ZrSi2-type hafnium digermanide, at T = 600 K / r2SCAN meta-GGA / median heat-carrier MFP 13 nm / median group velocity of heat-carrying phonons 2.4 km/s / median relaxation time τ of the heat carriers 5.1 ps
CuYBaTe₃ in Cmcm, at T = 300 K / r²SCAN+rVV10 / median heat-carrier MFP 17 nm / median group velocity of heat-carrying phonons 1.7 km/s / median relaxation time τ of the heat carriers 11 ps